DFT results

SrHfSb2S2 (P4mm); r2SCAN meta-GGA; lowest ω_opt(Γ) (< 0 if imaginary) -107.3 cm⁻¹
bismuth arsenide (BiAs) (R3m); DFT (PBE); lowest ω_opt(Γ) (< 0 if imaginary) 105.7 cm⁻¹
LiCrRu2 (Fm-3m), +1% (001) biaxial strain; r2SCAN meta-GGA; lowest ω_opt(Γ) (< 0 if imaginary) 102.4 cm⁻¹
gallium(II) telluride (GaTe), ultrathin sheet, in the unit cell of GaSe; DFT (PBEsol); lowest ω_opt(Γ) (< 0 if imaginary) 41.60 cm⁻¹